DFT results

amorphous InGaZnO4 with 6.9 OH groups/nm², surface O atom (bonded to Ga and In, and to Sn of the adsorbate; 1.2 Å below the adsorbate-free surface's top heavy atom) beside the adsorbed product of the step O-SnMe3* + H2O → O-SnMe2(OH)* + CH4 (earlier: SnMe4 binds at O-H and loses Me as CH4), coverage 0.86 per nm² by r2SCAN+rVV10 (remark: one small patch, and a learned potential made the glass; the surface is metastable, as it has a lower form; the product may have lower forms) → d_O-Ga 1.86 Å, d_O-In 2.17 Å, bond length between surface O and adsorbate Sn 2.03 Å